{"formula": "cubic W (tungsten)", "sg": "Pm3̄n", "case": "Ruᵢ migration", "xc": "DFT (r2SCAN)", "remark": "this method missed its lab check", "E_saddle,max − E_sub [eV]": 7.57}
{"formula": "non-crystalline In-Ga oxide of metal composition In:Ga = 1:5", "case": "Ga atom (bonded to 4 O; 3.81 Å from the defect) at an O vacancy (charge 0; the missing O was bonded to 4 Ga; nearest metals Ga at 1.3 Å, Ga at 1.6 Å, Ga at 2.3 Å, Ga at 2.3 Å and Ga at 3.4 Å)", "xc": "HSE06 on r2SCAN geometries", "remark": "such values missed their lab check; a learned potential made the glass", "C_Q (e²qQ/h) of ⁷¹Ga [MHz]": 23.1}